Simulation summary

Crystal & Case & Method & Quadrupole coupling eQVzz/h of ⁶⁹Ga [MHz] & Net spin on the atom (in its Voronoi cell) [electrons] \\
\hline
GaN & ($\mathrm{Li_{Ga}}$–$\mathrm{Mn_{Ga}}$) defect complex, charge -2, spin 2, about Cs symmetry, nucleus: Ga with 4 N at 1.89 to 1.97 Å, 3.13 Å from the atom with the most spin, mean of 2 alike & DD-PBE0 on HSE06 geometries & -21.3 & 0.007 \\